With HSE06, we obtain for the (10-10) surface of Sc3Ir2In3 in P-62m (12.8 Å film) (remark: doubtful) a density of states within about 0.2 eV of the Fermi level of 0.518 states/eV per atom.

Calculations on Br substituting for O in O1-NiO2 in P-3m1 (5.56% Br) with r2SCAN+rVV10 yield a net spin moment of the cell of 1 μB and a largest spin moment on one atom of 0.290 μB.

With r2SCAN+SOC, we obtain for a WTa(110) slab in Fd-3m (6.8 Å film) a work function of 4.8 eV.

Calculations on an isolated sheet of PtTaSe3Te in Cm (2 layers) with HSE06+D3(BJ) (remark: doubtful) yield a work function of 4.3 eV.

With PBEsol, we obtain for ScAsO3 in R3m a hole mass (harmonic mean over directions) of 1.808 m_e.

With HSE03, we obtain for a V_Zr^{0} center in CrZrB in P4/nmm (24-atom cell) (remark: doubtful) a net spin moment of the cell of 1.854 μB.

With HISS, we obtain for the (100) surface of GaAl2As3 in Pmn21 (6.0 Å film) (remark: doubtful: it includes the strain energy of another functional's geometry) a surface energy of 0.9 J/m².

Calculations on a V_Te^{0} center (site 3 of 4) in ordered Zr0.75Ti0.25Te2 in C2/m (24-atom cell, from the pure elements) with HSE06+D3(BJ) (remark: doubtful: it includes the strain energy of another functional's geometry) yield a formation energy of 3.4 eV.